Calculations on Al2SeS2 [Cc] with r²SCAN+rVV10 yield an enthalpy of formation of -1.15 eV per atom.
Calculations on Bi2Po2S [R-3m] with r²SCAN+rVV10 yield an enthalpy of formation of -0.27 eV per atom.
Calculations on LiYSe2 [Cm] with r2SCAN yield an enthalpy of formation of -1.93 eV per atom.
With HSE06, we obtain for Cs2CdO2 [Ibam] an enthalpy of formation of -1.02 eV per atom.
With r²SCAN+rVV10, we obtain for Rb2CuAlSb2 [Pmmn] an enthalpy of formation of -0.37 eV per atom.
With r2SCAN, we obtain for RbAlSe2 [I-42d] an enthalpy of formation of -1.30 eV per atom.
With PBEsol, we obtain for matlockite-type BaHCl an enthalpy of formation of -1.67 eV per atom.
With PBEsol, we obtain for TbScNb2O8 [P2] an enthalpy of formation of -3.17 eV per atom.
Calculations on Rh3Pt4Cu2 [C2/m] with r²SCAN+rVV10 yield an enthalpy of formation of -0.05 eV per atom.
With r²SCAN+rVV10, we obtain for ordered LuMg0.5Cd1.5 [Pmm2] an enthalpy of formation of -0.24 eV per atom.
With r²SCAN+rVV10, we obtain for YbBi2 [I4/mmm] an enthalpy of formation of -0.58 eV per atom.
Calculations on LuCI [P21/c] with r²SCAN+rVV10 yield an enthalpy of formation of -0.96 eV per atom.
With r²SCAN+rVV10, we obtain for Ba2Cd2I [P63/mmc] an enthalpy of formation of -0.88 eV per atom.
With r2SCAN, we obtain for ScTiN [R-3m] an enthalpy of formation of -1.40 eV per atom.
With r²SCAN+rVV10, we obtain for LiAgTe [P4/nmm] an enthalpy of formation of -0.59 eV per atom.
Calculations on RuIrSb2 [P21/m] with r²SCAN+rVV10 yield an enthalpy of formation of -0.23 eV per atom.
With r2SCAN, we obtain for ThPdGa2 [Cmcm] an enthalpy of formation of -0.77 eV per atom.
Calculations on K4SnO4 [P-1] with r²SCAN+rVV10 yield an enthalpy of formation of -1.72 eV per atom.
Calculations on SrRh3Pb5 [P6/mmm] with r2SCAN yield an enthalpy of formation of -0.20 eV per atom.
Calculations on Hg3SbS4Cl [R3m] with r²SCAN+rVV10 yield an enthalpy of formation of -0.33 eV per atom.
With r2SCAN, we obtain for K5AuO2I2 [Pbam] an enthalpy of formation of -1.41 eV per atom.
Calculations on Na3Sc(BO3)2 [P-3] with r2SCAN yield an enthalpy of formation of -2.66 eV per atom.
Calculations on YSnPSe [R3m] with r²SCAN+rVV10 yield an enthalpy of formation of -1.17 eV per atom.
With r2SCAN, we obtain for ScBeC [P63/mmc] an enthalpy of formation of -0.52 eV per atom.